compound	functional	shortest Ir_ads–Ir_surf distance [Å]
Ir adatom on its own (100) surface, Ir(100)	rev-vdW-DF2	2.54